{"formula": "HCl adsorbed on Mo(321) precovered with 7.2 Cl per nm²", "case": "1.11 nm² cell", "xc": "rev-vdW-DF2", "d_Cl–H of the adsorbed species [Å]": 1.30}